DFT results

The (100) surface plane of Zr2Ta3Ge4 [P2_1/c, no. 14] was studied in DFT (r2SCAN), where its surface energy equals 1.69 J/m².
The (010) surface of PbB4O7 [Pmn21] was studied in DFT (r2SCAN), where its surface energy equals 0.79 J/m².
The (100) surface plane of Sr4PI5 [C2/m, no. 12] was studied in DFT (r2SCAN), where its surface energy equals 0.10 J/m².
Within DFT (r2SCAN), the (120) surface plane of Ag5In2 [Cccm, no. 66] is found to have a surface energy of 0.80 J/m².
Within DFT (r2SCAN), the (101) surface plane of SrAg2GeSe4 [I-4, no. 82] is found to have a surface energy of 0.25 J/m².
The (101) surface plane of Ca3NiPd [P2_1/m, no. 11] (no spin) was studied in DFT (r2SCAN), where its surface energy equals 0.64 J/m².
Within DFT (r2SCAN), the (211) surface of Pt7Cu [Fm-3m] is found to have a surface energy of 1.98 J/m².
Within DFT (r2SCAN), the (010) surface plane of ScBO3 [C2/c, no. 15] is found to have a surface energy of 0.85 J/m².
The (100) surface plane of Hf3Zr2Ge3 [Cmcm, no. 63] was studied in DFT (r2SCAN), where its surface energy equals 2.10 J/m².
Within r2SCAN+rVV10, the (010) surface plane of KCaNb2O6 [Cmmm, no. 65] is found to have a surface energy of 1.20 J/m².
Within DFT (PBEsol), the (130) surface plane of TaBe [Cmcm, no. 63] is found to have a surface energy of 3.00 J/m².
Within r2SCAN+U+rVV10, the (331) surface of MnAl2O4 spinel [Fd-3m] (remark: may be polar) is found to have a surface energy of 2.15 J/m².
Within DFT (r2SCAN), the (211) surface plane of Y2AgHg [Fm-3m, no. 225] is found to have a surface energy of 1.15 J/m².
Within DFT (r2SCAN), the (11-20) surface of HfWSi [P-62m] is found to have a surface energy of 2.54 J/m².
The (131) surface plane of Ti3SiN [Cmcm, no. 63] was studied in r2SCAN+rVV10, where its surface energy equals 2.53 J/m².
Within DFT (r2SCAN), the (310) surface plane of NbO [Pm-3m, no. 221] is found to have a surface energy of 1.98 J/m².
The (001) surface plane of LaMgNi2 [Pmma, no. 51] (no spin) was studied in DFT (PBEsol), where its surface energy equals 0.72 J/m².
Within DFT (r2SCAN), the (11-1) surface plane of Pd5B2 [C2/c, no. 15] is found to have a surface energy of 1.62 J/m².
Within r2SCAN+rVV10, the (110) surface plane of PtBiSb [P2_13, no. 198] is found to have a surface energy of 1.09 J/m².
Within r2SCAN+rVV10, the (001) surface plane of CaTi2Ir2 [I4/mmm, no. 139] is found to have a surface energy of 1.64 J/m².
The (210) surface plane of MgB12 [Fm-3m, no. 225] was studied in DFT (r2SCAN) (remark: perhaps lowered by a distortion), where its surface energy equals 2.32 J/m².
Within DFT (r2SCAN), the (101) surface plane of W2Si [Fddd, no. 70] is found to have a surface energy of 2.61 J/m².
The (10-10) surface plane of HfTaAlC [P-6m2, no. 187] was studied in DFT (r2SCAN), where its surface energy equals 2.09 J/m².
The (0001) surface of ZrBr [R-3m] was studied in r2SCAN+D4, where its surface energy equals 0.10 J/m².